First-principles data

Formula & Case & Theory & Remark & Average bond length in cation layer 1 from the positive polar surface [angstrom] & Average bond length in cation layer 2 from the positive polar surface [angstrom] & Average bond length in cation layer 3 from the positive polar surface [angstrom] \\
\hline
isolated slab with 3 metal-atom layers built from bulk ferroelectric Pca21 Hf₀.₅Zr₀.₅O₂ in the (001) orientation & c as the polar axis, Hf and Zr alternating plane by plane, 1 by 2 supercell of area 53 Å² with 1 O²⁻ shifted to its positive face from its negative face & r2SCAN+rVV10 & not checked against measurements; it may have no barrier to the lower form; only metastable & 2.045 & 2.127 & 2.074 \\